r2SCAN+rVV10 run on (001)-oriented tetragonal P4mm BaTiO3 sandwiched between SrO-terminated SrRuO3(001) (bottom) and Pd(001) (top), with the electrodes shorted, 17 cation planes thick, ending in TiO2, cubic perovskite SrRuO3 and fcc Pd strained to fit the film, abrupt single-domain model, polarized away from the top interface, reached by spontaneous reversal from the opposite polarity, planes counted from the interface that the polarization points away from (remark: not checked against measurements) finished: PDOS of cation plane 13 at the Fermi level = 0.00032 per eV per cation, PDOS of cation plane 14 at the Fermi level = 2.7e-05 per eV per cation, PDOS of cation plane 15 at the Fermi level = 0.0043 per eV per cation, PDOS of cation plane 16 at the Fermi level = 0.0011 per eV per cation, PDOS of cation plane 17 at the Fermi level = 0.067 per eV per cation